Calculated properties

When the (110) surface of GeTe2 (I-42d) (16.4 Å film) is calculated with r2SCAN, the E_vac − E_VBM is 5.13 eV.
When the (110) surface of B4CO4 (I-4) (12.1 Å film) is calculated with HSE06, the E_vac − E_VBM is 7.94 eV.
When an isolated sheet of CdI2-type cobalt dibromide (4-layer) is calculated with LDA+U, the E_vac − E_VBM is 6.72 eV.
We ran HSEsol on Ge substituting for Sn in a sheet of SnPtO4 (25% Ge) and found that its E_vac − E_VBM is 8.70 eV.
When the (010) face of CsTlTeSe2 (C2/m) (film 8.1 angstroms in thickness) is calculated with r2SCAN+rVV10, the E_vac − E_VBM is 4.11 eV.
We ran LDA on the (100) face of Cd4ZnS4Te (I-4m2) (film 4.1 angstroms in thickness) and found that its E_vac − E_VBM is 5.33 eV.
We ran r2SCAN on the (010) face of BaAu2SnS4 (I222) (film 3.8 angstroms in thickness) and found that its E_vac − E_VBM is 5.96 eV.
We ran PBEsol on a neutral tellurium monovacancy (site 5 of 5) in a sheet of Sb4STe5 (20-atom host supercell) (remark: doubtful) and found that its E_vac − E_VBM is 4.65 eV.
When the (100) face of AcHO2 (P2_1/m) (film 8.7 angstroms in thickness) is calculated with r2SCAN+D3(BJ)-ATM, the E_vac − E_VBM is 4.61 eV.
We ran GAM on the (100) surface of HgP2 (Pna21) (4.9 Å film) and found that its E_vac − E_VBM is 4.77 eV.
We ran r2SCAN on the (010) face of Ge6TeSe5 (Cm) (film 17.8 angstroms in thickness) and found that its E_vac − E_VBM is 4.97 eV.
We ran r2SCAN on the (001) surface of K2VBr6 (C2/m) (5.9 Å film) and found that its E_vac − E_VBM is 6.29 eV.
When the (100) face of InGaSSe (Pmn2_1) (film 3.9 angstroms in thickness) is calculated with HSE06+D3(BJ), the E_vac − E_VBM is 6.02 eV.
We ran PBEsol on a film with its surfaces parallel to the (001) planes of strontium monosulfide (SrS) (about 15 Å thick, with cadmium in place of the outermost strontium) and found that its E_vac − E_VBM is 6.06 eV.
We ran r2SCAN on the (11-20) face of KZnP (P6_3/mmc) (film 6.1 angstroms in thickness) and found that its E_vac − E_VBM is 4.08 eV.
We ran r2SCAN+D3(BJ) on an isolated sheet of Ta2Cr2O11 (R-3m) (2-layer) and found that its E_vac − E_VBM is 8.73 eV.
We ran TASK on the (11-20) surface of PbCd2STe2 (P3m1) (7.0 Å film) and found that its E_vac − E_VBM is 5.23 eV.
When the (100) face of Al5P2Sb3 (Imm2) (film 4.2 angstroms in thickness) is calculated with sX-LDA, the E_vac − E_VBM is 5.90 eV.
We ran r2SCAN+D3(BJ)-ATM on the (001) face of LaSeO3F (P2_1/m) (film 20.1 angstroms in thickness) and found that its E_vac − E_VBM is 5.50 eV.
We ran HSE06@PBE on a sheet of Sb4Se3Te3 (Cm) (2 layers) (remark: doubtful) and found that its E_vac − E_VBM is 5.17 eV.
When an isolated sheet of Sc2S2BrI (Pmm2) (2-layer) is calculated with rVV10 (remark: doubtful), the E_vac − E_VBM is 6.15 eV.
When the (010) face of CaLa2HfO6 (P2_1/c) (film 6.0 angstroms in thickness) is calculated with r2SCAN, the E_vac − E_VBM is 5.30 eV.
We ran HISS on the (010) surface of Cd4S3Se (Pmn21) (14.4 Å film) and found that its E_vac − E_VBM is 6.72 eV.
When an isolated sheet of HfS2Cl2 (C2/m) (2-layer) is calculated with HSE06+D3, the E_vac − E_VBM is 6.71 eV.
We ran HISS on the (10-10) face of BaPdO3 (P6_3mc) (film 9.8 angstroms in thickness) and found that its E_vac − E_VBM is 5.69 eV.
We ran HSE06 on the (11-20) surface of LiBaAlF6 (P312) (7.7 Å film) and found that its E_vac − E_VBM is 9.15 eV.
When a film with its surfaces parallel to the (010) planes of thallous fluoride (TlF) (≈9-Å-thick layer) is calculated with r2SCAN, the E_vac − E_VBM is 5.73 eV.
We ran PBEsol on a film with its surfaces parallel to the (001) planes of Na2TiO3 (about 8 Å thick, with lithium in place of the outermost sodium) and found that its E_vac − E_VBM is 6.23 eV.
When the (010) face of Sc3BiS6 (P2_1/m) (film 5.6 angstroms in thickness) is calculated with TM, the E_vac − E_VBM is 6.24 eV.
When the (001) surface of La2GaN3 (C2/c) (5.9 Å film) is calculated with LDA, the E_vac − E_VBM is 4.10 eV.
When the (100) face of SrAs (Immm) (film 11.4 angstroms in thickness) is calculated with r2SCAN, the E_vac − E_VBM is 2.98 eV.
We ran LDA on an isolated sheet of Pb2HgO2Cl2 (C2/m) (1-layer-thick film) and found that its E_vac − E_VBM is 6.15 eV.